1. α-cristobalite SiO2(101) slab bearing 4.9 single silanols (≡Si-OH) per square nanometer of surface, band of the bend of OH bonded to Si (the 2nd highest in wavenumber of 3 such; 2 modes per cell) at the reacting site after the step Si-O-H* + HfCl4 → Si-O-HfCl3* + HCl (earlier: SiCl4 binds at O-H and loses Cl as HCl, then H2O replaces the grafted group's Cl with OH, releasing HCl (three times)), 1.6 nm² cell: rev-vdW-DF2 (remark: not checked against measurements; the product may have lower forms) IR band intensity per simulation cell (electric field along the surface normal) 89 km/mol
2. bare buckled-dimer Si(100)-p(2×2) surface, band of the antisymmetric C-H stretch of CH3 bonded to N (mixed with the C-H stretch of CH3 bonded to N; the lower in wavenumber of 2 such; 2 modes per cell) at the reacting site after the step HfCp(NMe2)3 → Hf(C5H5)(NMe2)2* + NMe2*, 1.2 nm² cell: rev-vdW-DF2 (remark: not checked against measurements; the product may have lower forms) IR band intensity per simulation cell (electric field along the surface normal) 1.1 km/mol
3. (10-10)-oriented β-Si3N4 with 4.5 NH2 and 4.5 NH surface species per nm², band of the wag of NH2 bonded to Si (mixed with the motion of the slab's own bonds; 6 modes per cell), 1.3 nm² cell: r²SCAN+rVV10 (remark: not checked against measurements; less sure, as it couples to atoms that were held) IR band intensity per simulation cell (electric field along the surface normal) 180 km/mol